Simulation summary

When AgInGeS4(100) surface in I-4 is calculated with r2SCAN+rVV10, the surface energy is 0.9 J/m2. We ran HSE06 on SrTi(BO3)2 in R-3 and found that its calculated band gap is 4.8 eV. When iron aluminum silicide (Fe4Al3Si) in P4/mmm is calculated with r²SCAN, the bulk modulus is 166 GPa. We ran r²SCAN on BaSr2O in Fd-3m and found that its density is 3.14 g/cm³, its energy above competing phases is 141 meV/atom, its cohesive energy is 3.47 eV/atom and its states at Fermi level is 0.64 per eV per atom. We ran r2SCAN+rVV10 on bismuth indium selenide (Bi2In2Se5) in P-3m1 and found that its formation energy is -0.5 eV/atom. When intermetallic TiRhZn in P4/nmm is calculated with r²SCAN, the volume is 14 Å³/atom. When intermetallic NaAuIn2 in Cmcm is calculated with r²SCAN, the formation energy is -0.4 eV/atom. When Ta5Ge3 in I4/mcm is calculated with r2SCAN, from the optical spectrum, the plasma energy of the free electrons is 2.55 eV.